We ran r²SCAN on ScRuAl (I4mm) and found that its bulk modulus B is 136 GPa.
When the (1 0 0) CuMg2Nb2O8 surface (#15) is calculated with r²SCAN, the valence band maximum below the vacuum level is 6.59 eV.